Simulation summary

## rhombohedral GaBSb2 in #160, (11-20)-oriented surface, thickness t = 6.0 Å
WC results
remark: doubtful: it includes the strain energy of another functional's geometry
surface energy γ: 0.5 J/m²

## trigonal MoCrC2 in #164
r2SCAN meta-GGA results
N(E) within ~0.4 eV of EF: 0.441 states/eV per atom

## rhombohedral NiGe in #166, (11-20)-oriented surface, thickness t = 9.8 Å
GGA-PBEsol results
E_vac − EF: 4.7 eV

## Au in Im-3m, (110) surface, 4.6 Å film
optB88-vdW results
N(E) within ~0.2 eV of EF: 0.323 states/eV per atom